| Compound | System | Functional | Remark | Σq_IAO(outer H2O) [e] |
|---|---|---|---|---|
| [Au(C₂HO₄)(H₂O)₃]²⁺ in aqueous solution | square planar, singlet, ligand bound by 1 carboxyl O, protonated at carboxyl O; ligand, in any protonation state: oxalate | ωB97M-V/SMD//B3LYP-D4 with 12 explicit outer waters | a species may have a lower form | 0.93 |